Task: estimate the PBEsol result for Ca1 Cu1 F1 Te1 [P4/nmm] ((001) in-plane biaxial strain of -1.5%).
Answer: E(ε) − E(0) 2.810 meV atom⁻¹ and average in-plane stress (σxx + σyy)/2 (tensile > 0) -1.539 GPa